Calculated properties

Cs2ZnSi (cesium zinc silicide) (space group No. 63), (001)-plane biaxial strain: -3% by DFT-r2SCAN → directionally averaged hole effective mass (harmonic mean) 0.520 m₀, elastic strain energy 6.333 meV/atom, ⟨σ∥⟩ (tension positive) -0.946 GPa